Computed values

strontium titanium bismuth selenide (Sr2TiBiSe6) (P4/mmm, no. 123) | DFT-PBE | cell volume per atom: 29.8 Å³ per atom
hafnium titanium silicide (Hf3TiSi4) (Cmmm, no. 65) | DFT-PBEsol | density ρ: 8.034 g/cm^3 | average distance from each atom to its closest neighbor: 2.592 Å | length of lattice vector a: 7.371 Å | b lattice parameter: 10.48 Å | lattice constant c: 3.724 Å | average nearest-neighbor distance at the 6-coordinate Si site: 2.620 Å
AlBN2 (P3m1, no. 156), ε_biax = -1% in the (0001) plane | HSE06@PBE | calculated energy gap: 5.40 eV
NbPC (R-3m) | DFT (LDA) (remark: doubtful: it includes the strain energy of another functional's geometry) | formation energy from the elements: 0.45 eV/atom
InGaNSb (Pmc21, no. 26) | DFT-PBEsol | cell volume per atom: 21.0 Å³ per atom
GdSO4Cl (P21/c) | PBE+U | largest local spin magnetic moment μ_spin: 6.840 Bohr magnetons
Fe-Cu-Zn compound FeCuZn4 (P6/mmm, no. 191) | DFT-PBE | net spin moment: 0.39 Bohr magnetons per atom
Ge2ZrTiO6 (Amm2, no. 38) | DFT-PBE (remark: doubtful) | m_h* (harmonic average over directions): 0.684 m0